{"formula": "(010)-oriented Sc₂Te₃ surface", "sg": "Immm", "case": "t_film = 14.4 Å", "xc": "DFT (PBEsol)", "electron affinity χ [eV]": 4.66}
{"formula": "(100)-oriented ordered Cs₀.₅Rb₀.₅BiS₂ surface", "sg": "C2", "case": "t_film = 11.8 Å", "xc": "mBEEF", "electron affinity χ [eV]": 3.09}
{"formula": "(010)-oriented ordered Hg₀.₂₅Zn₀.₇₅S₀.₂₅Te₀.₇₅ surface", "sg": "Amm2", "case": "t_film = 21.2 Å", "xc": "DFT (PBEsol)", "electron affinity χ [eV]": 4.91}
{"formula": "CdS", "sg": "R3m", "case": "(11-20) surface, 4.1 Å film", "xc": "r2SCAN+D3(BJ)-ATM", "electron affinity χ [eV]": 3.69, "lab value": "CdS (P63mc): electron affinity 4.5 eV (approximate value)"}